DFT results

Within r2SCAN meta-GGA, the (01-12) surface of Al2AgPr (R-3m, no. 166) is found to have a surface energy γ of 1.14 J m-2. The (10-1) surface of double perovskite ScSr2SbO6 (P2_1/c, no. 14) was studied in r2SCAN+rVV10, where its surface energy γ equals 1.71 J m-2. The (001) surface of VNb3La4O16 (P-4, no. 81) was studied in r2SCAN+rVV10, where its surface energy γ equals 0.93 J m-2. The (110) surface of OsTaZr (Imma, no. 74) was studied in r2SCAN meta-GGA, where its surface energy γ equals 2.69 J m-2. The (001) surface of Au2HgIn2Sn (P-4m2) was studied in r2SCAN meta-GGA, where its surface energy γ equals 0.63 J m-2. The (211) surface of SnHgK2Te4 (I-42m, no. 121) was studied in r2SCAN meta-GGA, where its surface energy γ equals 0.26 J m-2. Within r2SCAN meta-GGA, the (11-1) surface of SnAsN3 (P2_1, no. 4) (remark: may be polar) is found to have a surface energy γ of 1.31 J m-2. The (110) surface of AgBSe2 (I-42d, no. 122) was studied in r2SCAN+rVV10, where its surface energy γ equals 0.35 J m-2. Within r2SCAN meta-GGA, the (10-10) surface of Fe4GdB (P6/mmm, no. 191) is found to have a surface energy γ of 2.09 J m-2. The (101) surface of SnHg2SiP4 (I-4, no. 82) was studied in r2SCAN meta-GGA (remark: may be polar), where its surface energy γ equals 0.63 J m-2. Within r2SCAN+rVV10, the (130) surface of Ba5OS4 (I4, no. 79) is found to have a surface energy γ of 0.44 J m-2. The (101) surface of Cu3InTe4 (P-4m2) was studied in r2SCAN meta-GGA, where its surface energy γ equals 0.34 J m-2. Within r2SCAN meta-GGA, the (001) surface of Ca5GeSi2 (I4/mcm, no. 140) is found to have a surface energy γ of 0.91 J m-2. The (110) surface of PtRb2Sb (Cmcm, no. 63) was studied in r2SCAN+rVV10, where its surface energy γ equals 0.26 J m-2. The (101) surface of In3VO7 (Cmcm) was studied in r2SCAN meta-GGA, where its surface energy γ equals 0.75 J m-2. The (001) surface of Al5Ta (P4/nmm, no. 129) was studied in r2SCAN+rVV10, where its surface energy γ equals 1.29 J m-2. The (001) surface of ZrBiO4 (P-1, no. 2) was studied in r2SCAN meta-GGA, where its surface energy γ equals 0.90 J m-2. The (11-1) surface of Ga2AlAsTe3 (Cm) was studied in r2SCAN meta-GGA, where its surface energy γ equals 0.31 J m-2. The (111) surface of η-Sn4Au (Ccce, no. 68) was studied in r2SCAN meta-GGA, where its surface energy γ equals 0.43 J m-2. The (010) surface of LuCd4O10B3 (Cm, no. 8) was studied in r2SCAN meta-GGA, where its surface energy γ equals 1.22 J m-2. Within r2SCAN meta-GGA, the (102) surface of ZnSiAsP (I212121) is found to have a surface energy γ of 0.89 J m-2. The (21-30) surface of Ni2Co3Y (P6/mmm, no. 191) was studied in r2SCAN meta-GGA, where its surface energy γ equals 2.05 J m-2. The (100) surface of VGdO4 (I4_1/amd, no. 141) was studied in r2SCAN meta-GGA, where its surface energy γ equals 0.62 J m-2. The (0001) surface of Y6FeSb2 (P-62m) was studied in r2SCAN+rVV10, where its surface energy γ equals 1.27 J m-2. Within r2SCAN meta-GGA, the (201) surface of NiSm3Si2 (Pnma, no. 62) is found to have a surface energy γ of 1.14 J m-2. Within r2SCAN meta-GGA, the (10-17) surface of Sn2Al2SrLi2 (R-3m, no. 166) is found to have a surface energy γ of 0.64 J m-2. The (041) surface of Cd4BaGe2 (Cmmm, no. 65) was studied in r2SCAN meta-GGA, where its surface energy γ equals 0.53 J m-2. The (11-22) surface of Zr6ON (P-31c, no. 163) was studied in r2SCAN meta-GGA, where its surface energy γ equals 1.76 J m-2. Within r2SCAN+rVV10, the (10-1) surface of Si2TeS (Pm) is found to have a surface energy γ of 0.28 J m-2. The (112) surface of triclinic perovskite NiBiO3 was studied in r2SCAN+U, where its surface energy γ equals 0.90 J m-2. Within r2SCAN meta-GGA, the (11-21) surface of WC-type VN is found to have a surface energy γ of 3.63 J m-2. Within r2SCAN meta-GGA, the (001) surface of AgCu2SbS4 (I-42m) is found to have a surface energy γ of 0.34 J m-2.